Computed values

compound & symmetry & system & experiment & method & remark & result \\
\hline
HfSeTe & P3m1 & - & - & PBE+D3(BJ) & - & volume 26.4 Å³/atom \\
Be₂Ta & Fd3̄m & Cu_{Ta}, 1 in 8 & - & r²SCAN & - & lattice constant a 6.448 Å; mean distance from the doped site to its 16 nearest neighbours 2.714 Å; change in volume per atom -2.808 % \\
Ga₃AlP₄ & P4̄m2 & C_{P} (next to 4 Ga), 1 in 16 & - & r²SCAN+D3(BJ) & - & substitution energy 3.01 eV \\
Co₂Ni₂Al₃In & I4mm & - & - & PET-OMat-S (machine-learned potential) & - & shear modulus (Hill average) 60.51 GPa; Young's modulus (Hill average) 160.3 GPa; highest zone-centre vibration of the computed cell 354.5 cm⁻¹; energy of mixing from CoNiIn2 and CoNiAl2 in the P4/mmm structure 46.73 meV/atom; Poisson's ratio (Hill average) 0.325; longitudinal speed of sound in a polycrystal 5.767 km/s \\
Al2AsSb & P3m1 & (11-20) surface, 8.4 Å film & - & PBE0@PBE & - & calculated smallest direct gap 2.535 eV \\
Ga₃AlAs₂N₂ & Pm & - & - & PBEsol & - & mean distance from N to its 4 nearest neighbours 1.999 Å; mean distance from As to its 4 nearest neighbours 2.413 Å \\
In₂AsSb & Pmn2₁ & (100) slab, 9.1 Å film & - & PBE & - & surface energy 0.37 J/m2 \\
FeNi & P6̄m2 & (112̄0) slab, 8.8 Å film & - & EAM (force field) & - & surface energy 1.88 J/m2 \\
rock-salt SnSe & Fm-3m & - & SnSe (Pnma): formation enthalpy -21.5 kcal/mol (298 K) & r²SCAN & doubtful: it includes the strain energy of another functional's geometry & energy of formation -0.42 eV/atom \\
SnSi2CGe2 & Imm2 & (010) surface, 7.7 Å film & - & PBEsol & - & mean distance to the nearest neighbour 2.235 Å; distance between the film's outermost nuclei 6.518 Å; shortest distance between two atoms 1.929 Å \\
B1 PbSe & - & Hᵢ×, 32-atom cell, from the pure elements & - & AM05 & doubtful: it includes the strain energy of another functional's geometry & defect formation energy 1.53 eV \\
WMoTeS3 & - & sheet & - & PBEsol & doubtful & electron affinity 3.61 eV \\
rock-salt PbTe & Fm-3m & (110) surface, 9.1 Å film & PbTe (Fm-3m): ionisation energy 5 eV (photoemission threshold) & PBEsol & - & ionization energy 4.75 eV \\
PdPb₂ & I4/mcm & - & - & r²SCAN+SOC & - & density of states within about 0.2 eV of the Fermi level 0.510 states/eV per atom \\
SnP & P3̄m1 & (112̄0) slab, 6.2 Å film & - & LDA & - & work function 4.60 eV \\
cubic NbC & - & (001) slab, 9.0 Å film & - & RPBE & - & density of states within about 0.2 eV of the Fermi level 0.389 states/eV per atom \\